First-principles data

CoIn2 (space group Fddd), no spin / DFT-PBE / modulus of rigidity 28 GPa / Young's modulus 76 GPa